Q: What does r²SCAN give for MoAsP (No. 1)?
A: The average volume per atom is 16 A^3/atom.

Q: What does PBEsol give for a (010) surface slab of MnCa2O4 (roughly 14 angstroms thick, using the ordered phase's crystallographic axes, outermost calcium atoms replaced by lead)?
A: The ionization energy is 4.6 eV.

Q: What does r²SCAN give for Ca2SrO3 (No. 164)?
A: The ΔE_f is -3.1 eV/atom.

Task: estimate the MS0 result for Ca2Cs2H2Cl3F (No. 69) (remark: doubtful: the cell and its end members may not have kept one structure).
Answer: ΔE_mix vs. P4/mmm CsCaHF2 and P4/mmm CsCaHCl2 27.84 meV per atom

Q: What does r2SCAN+SOC give for a neutral Pt-on-Ga antisite (Pt_Ga) (site 3 of 3) in Ga4CuPt3Y2 (No. 115) (30-atom simulation cell, with respect to the elemental phases) (remark: doubtful: it includes the strain energy of another functional's geometry)?
A: The formation energy is 0.7 eV.

Task: estimate the HSE06 result for SnAg2S2Te (No. 36).
Answer: calculated minimum direct band gap 1.174 eV

Measurements on bulk Sc3NiC4 (Immm) find a band gap of 0 eV (a metal, no gap).
Task: estimate the MS-B86bl result for the (100) surface of Sc3NiC4 (Immm) (8.5 Å film).
Answer: calculated E_gap 0.0 eV

Task: estimate the PBEsol result for Sn2Cr2AgCuSe8 (No. 44).
Answer: density of states within about 0.4 eV of the Fermi energy 0.309 states/eV per atom, spin polarization P close to the Fermi level 20.09 %, highest spin moment of any atom 2.652 μB and ΔE_mix vs. Imma CuCrSnSe4 and Imma AgCrSnSe4 5.695 meV per atom